First-principles data

amorphous HfO2 film surface with an areal OH density of 6.7/nm², reaction HfCl4 → HfCl3* + Cl* at a full inhibitor layer of butyltrihydroxysilane (bound by Si(nBu)(OH)3 + OH* → SiC4H11O3* + H2O; 4.2 per nm²), surface cell area 1.19 nm² | r2SCAN+rVV10 (remark: not checked against measurements; one patch of a glass that a learned potential made; the reference layer relaxed to a lower form) | energy change of reaction from isolated reactants to adsorbed products -0.18 eV